- Cl_i in low-density a-InGaZnO₄ (ρ = 5.24 g/cm³), at a site where it rests at charge -1 as a chloride ion, with Cl bonded to Zn at 2.37 Å, Zn at 2.53 Å, Fermi level at the conduction band minimum, against ½Cl2: DD-PBE0 (remark: a learned potential made the glass; not checked against measurements; one site in one model) formation energy in charge state -1 -2.57 eV
- CH₂C(C)C(CH₂)CH₂ on Ru(101̄5): rev-vdW-DF2 (remark: this method missed its lab check) formation energy relative to CH₄(g) and H₂(g) 4.08 eV
- CHCCHCH(C)O on Mo(111): rev-vdW-DF2 (remark: this method missed its lab check; some starts fell apart, so it may be short-lived) ΔEf (vs. CH₄(g), H₂O(g), H₂(g)) 4.07 eV
- Al(CH₃)F on Rh(211): rev-vdW-DF2 (remark: this method missed its lab check; some starts fell apart, so it may be short-lived) formation energy ΔEf with respect to solid aluminum and gaseous CH₄, HF and H₂ -2.78 eV
- interstitial H near the interface of Si3N4 on the polar faces of Al0.25Ga0.75N, 5.4 Å into the amorphous Si3N4 from interface 2, the N face, (000-1), of Al0.25Ga0.75N against Si3N4, bonded to 1 N at charge +1, bonded to 1 Si at charge -1, Fermi level at the VBM of Al0.25Ga0.75N, against H2 molecules: DFT-HSE06 (remark: one site in one model; not checked against measurements) defect formation energy in charge state +1 -3.30 eV
- substitutional nitrogen impurity (N_O) in amorphous In-Ga-Zn-O of composition In:Ga:Zn = 4:2:3, at an O site originally bonded to Zn at 1.94 Å, In at 2.12 Å, In at 2.24 Å, In at 2.28 Å, Fermi level at the conduction band minimum, against ½N2 and ½O2: HISS (remark: a learned potential made the glass; not checked against measurements, and a related check on crystals missed; a single hole may be bound too weakly; one site in one model) formation energy in charge state 0 4.89 eV
- Al(CH₃)F adsorbed on the Al-terminated Al₃Ta(110) surface: rev-vdW-DF2 (remark: this method missed its lab check) formation energy ΔEf with respect to solid aluminum and gaseous CH₄, HF and H₂ -1.72 eV
- CH₃N(C)CH₂ adsorbed at the Ni-terminated (100) face of δ-Ni₂Si, with axes b < a < c: RPBE//rev-vdW-DF2 (remark: the same calculation in rev-vdW-DF2 missed its lab check) ΔEf (vs. CH₄(g), NH₃(g), H₂(g)) 5.24 eV
- TiCpCl adsorbed on Si-terminated C54-TiSi2(111) precovered with 8.8 Si per nm², 1.36 nm² cell: RPBE//rev-vdW-DF2 (remark: the same calculation in rev-vdW-DF2 missed its lab check on clean surfaces) formation energy ΔEf with respect to solid titanium and gaseous CH₄, HCl and H₂ 3.93 eV, change in adsorption energy relative to the clean surface (positive = weaker binding) -0.08 eV
- F_i in a-In-Ga-Zn-O (In:Ga:Zn = 2:1:1), at a site where it rests at charge -1 as a fluoride ion, with F bonded to In at 2.15 Å, Zn at 2.19 Å, Ga at 2.28 Å, In at 2.61 Å, Fermi level at the conduction band minimum, against ½F2: HSE06 (relaxed in HSE06) (remark: a learned potential made the glass; not checked against measurements; one site in one model) formation energy in charge state -1 -3.10 eV
- adsorbed Co(CO)₂ on Co/Si-terminated CoSi₂(110): RPBE//rev-vdW-DF2 (remark: the same calculation in rev-vdW-DF2 missed its lab check; some starts fell apart, so it may be short-lived) formation energy ΔEf with respect to solid cobalt and gaseous CH₄, H₂O and H₂ 2.95 eV
- CHC(O)O on Ir(111): rev-vdW-DF2 (remark: this method missed its lab check) ΔEf (vs. CH₄(g), H₂O(g), H₂(g)) 2.91 eV
- Al(N(CH₃)₂) adsorbed on Al/Ir-terminated IrAl(110): RPBE//rev-vdW-DF2 (remark: the same calculation in rev-vdW-DF2 missed its lab check) formation energy ΔEf with respect to solid aluminum and gaseous CH₄, NH₃ and H₂ 0.43 eV
- CH₃CH(CH)NC(CH₃)NCH(CH)CH₃ on Co(0001): rev-vdW-DF2 (remark: this method missed its lab check) ΔEf (vs. CH₄(g), NH₃(g), H₂(g)) 7.04 eV